Q: What does HSE06@PBE give for InAl3O6 in R3 (+1.5% biaxial strain in the (10-10) plane)?
A: The calculated band gap Eg is 5.26 eV.